Computed values

Calculations on Ta₂Ba₃NaO₉ [P3̄m1, no. 164] with BEEF-vdW (remark: doubtful: it includes the strain energy of another functional's geometry) yield an energy of formation of -2.8 eV/atom.
Calculations on Ru5CoPd3Pt [Pmm2] (on the lattice of Fe5CoPd3Pt) with PBEsol yield a density of states within about 0.2 eV of the Fermi level of 1.246 states/eV per atom, a spin polarisation near the Fermi level of -2.11 % and a largest spin moment on one atom of 1.123 μB.
With TM, we obtain for WAs [Cmcm, no. 63] (+3% biaxial strain in the (001) plane, other dimensions held) a density of states within about 0.4 eV of the Fermi level of 0.581 states/eV per atom.
Calculations on NiRuMo₂Si₂ [Ima2, no. 46] with PBEsol yield a density of states within about 0.4 eV of the Fermi level of 0.896 states/eV per atom and an energy relative to the R3m order of -8.971 meV/atom.
Calculations on La3Rh4Si4 [Immm] with PET-OMAD-S (machine-learned potential) (remark: without LO-TO splitting) yield a top optical phonon of 377 cm-1.
Calculations on Al₅Pt₂Co₂Rh [P4/mmm, no. 123] with TM yield an energy of formation of -0.8 eV/atom.
With LDA, we obtain for ZrY₃O [Pm3̄m, no. 221] a volume of 21 Å³/atom.
Calculations on Al₂RhV₅ [P4̄m2, no. 115] with PBEsol yield a density of states within about 0.2 eV of the Fermi level of 0.787 states/eV per atom.